When InGa2BN4 (space group #156) is calculated with SCAN, the calculated electronic band gap is 1.2 eV.